wurtzite-phase Al0.67Sc0.33N (0001) layer between two grounded Ti-terminated TiN (111) contacts, 8 cation planes thick, ordered alloy with zigzag chains of the rarer cation, rock-salt TiN strained to fit the film, single domain, with 1/3 N added for each outermost cation at its top interface, polarized away from the top interface, at the interface that the polarization points away from by r2SCAN+rVV10 (remark: not checked against measurements; the electrode is strained by up to 5.6%; an interface reacted) → areal density of contacts from the film's Sc to the electrode's Ti 14.5 per nm², shortest length of contacts from the film's Sc to the electrode's Ti 2.94 Å, mean length of contacts from the film's Sc to the electrode's Ti 3.26 Å